First-principles data

DFT (PBEsol) predicts that Ta substituting for W in WIr3 (Pm-3m) (1 in 8) has an electronic density of states near the Fermi level (within about 0.4 eV) of 0.683 states/eV per atom.
r2SCAN meta-GGA predicts that MnCu3Fe2Ge6 (C2/m, monoclinic) has an electronic density of states near the Fermi level (within about 0.4 eV) of 0.467 states/eV per atom, a DOS spin polarization near EF of 5.37 %, a largest local spin magnetic moment μ_spin of 2.894 μB and a Mn2FeGe3–Cu2FeGe3 mixing energy (Cmmm endmembers as reference) of 3.669 meV/atom.